First-principles data

| formula | system | functional | remark | molecular adsorption energy (negative if bound) [eV] |
|---|---|---|---|---|
| OH-terminated amorphous SiO₂ (4.1 OH nm⁻²) | AlCl3 adsorbed, supercell area of 1.45 nm² | r2SCAN+rVV10 | not checked against measurements; one patch of a glass that a learned potential made; the reference surface relaxed to a lower form; the slab has a lower form | -1.88 |
| bare W(110) | trimethylaluminium adsorbed, 1.13 nm² cell | optB88-vdW//r2SCAN+rVV10 | not checked against measurements | -1.70 |